With DFT (PBE), we obtain for C2N4Si (Cc) (+0.75% shear strain between [010] and [001]) (remark: doubtful) a reciprocal of the direction-averaged inverse hole effective mass of 1.123 m0.

With DFT (PBE), we obtain for MgZnO2 (P3m1) (+0.8% biaxial strain in the (0001) plane) a V/N of 12.4 Å3/atom.

Calculations on Cu2SiTe4Zn (I-42m) with PBEsol+U yield a reciprocal of the direction-averaged inverse hole effective mass of 0.166 m0.

Calculations on Br3Cl3Cs2Pb2 (Cm) (+1.6% biaxial strain in the (100) plane) with PET-OMAD-S+D3(BJ) (machine-learned potential) yield a V/N of 37.3 Å3/atom.

With MACE-MPA-0 (machine-learned potential), we obtain for Pb2HfTiO6 (Pmm2) (+0.8% biaxial strain in the (001) plane) a V/N of 14.0 Å3/atom.

Calculations on BV (Cmcm) (on the lattice of MoB) with DFT (r2SCAN) yield a mean nearest-neighbour distance of 2.085 Å and an average distance from the V site to its 7 nearest neighbors of 2.358 Å.

With DFT (r2SCAN), we obtain for Mn4N (Pm-3m) (remark: doubtful) an incompressibility of 118 GPa.

Calculations on GeO5W (Amm2) with DFT (PBEsol) yield a crystal density of 6.436 g/cm3, a mean nearest-neighbour distance of 1.857 Å, a lattice parameter a of 3.701 Å, a cell length b of 3.733 Å, a c lattice constant of 12.57 Å and an average distance from the Ge site to its 5 nearest neighbors of 1.893 Å.

Calculations on MoSSe3V (P3m1) (+2% biaxial strain in the (0001) plane, other dimensions held) with PBE+D3(BJ) yield an average DOS within approximately ±0.2 eV of the Fermi level of 0.314 states/eV per atom, a near-E_F spin polarization of -53.49 %, a maximum site-projected spin moment of 0.777 Bohr magnetons, an energy relative to the unstrained structure of 9.595 meV atom⁻¹ and a mean biaxial stress (tension positive) of 3.999 GPa.

With MS2, we obtain for NaO2Sb (P4mm) (+1% biaxial strain in the (110) plane) a computed lowest direct band-gap energy E_dir of 1.349 eV.

With DFT (PBE), we obtain for Ge4NiPdPt2 (Pm) (-4.5% uniaxial strain along [001]) an average DOS within approximately ±0.2 eV of the Fermi level of 0.281 states/eV per atom, an energy relative to the unstrained structure of 11.69 meV atom⁻¹ and an axial stress under uniaxial loading (tensile positive) of -5.023 GPa.

Calculations on GeNa2O4Sn (P-6m2) with DFT (PBEsol) yield an average DOS within approximately ±0.2 eV of the Fermi level of 0.039 states/eV per atom.

Calculations on Co2Cu (I4/mcm) (at 6 GPa) with DFT (PBE) yield a relative volume change of -3.369 %.

With RPBE, we obtain for Mg2Si2Zn (P2/c) (remark: doubtful: it includes the strain energy of another functional's geometry) an E_form of 0.10 eV/atom.

Calculations on cubic SnTe with PET-OMAD-S (machine-learned potential) (remark: without LO-TO splitting) yield a highest-frequency Γ mode without LO–TO splitting of 32 cm-1. Measurements on SnTe (Fm-3m) find a zone-centre TO phonon of 3.2 meV (rock salt, 4 K).

Calculations on a sheet of WS2 (+1% biaxial strain in its plane) with hybrid DFT (HSE06) yield a computed energy gap of 2.26 eV.